{"compound": "NdSF", "space_group": "P4/nmm", "method": "r²SCAN", "stiffness coefficient c11 [GPa]": 180, "stiffness coefficient c12 [GPa]": 69.4, "stiffness coefficient c13 [GPa]": 77.8, "stiffness coefficient c33 [GPa]": 157, "stiffness coefficient c44 [GPa]": 55.1, "stiffness coefficient c66 [GPa]": 69.3}
{"compound": "Cu2PtSn", "space_group": "Pmmn", "method": "r²SCAN", "lightness (L*)": 77, "colour parameter a*": 5, "CIELAB b*": 1, "chroma (C*ab)": 5}
{"compound": "rhombohedral Tl2Li5", "space_group": "R-3m, no. 166", "method": "r²SCAN", "Tl-site Vzz [×10²¹ V/m²]": -4.30, "asymmetry parameter η of the Tl EFG tensor": 0.00}
{"compound": "tetragonal In3Pt4Sr2Sb", "space_group": "P-4m2, no. 115", "method": "r²SCAN", "ε″ (interband, 0.5 eV)": 76, "ε″ (interband, 0.75 eV)": 39, "ε″ (interband, 1 eV)": 32, "ε″ (interband, 1.25 eV)": 35, "ε″ (interband, 1.5 eV)": 32, "ε″ (interband, 2 eV)": 13}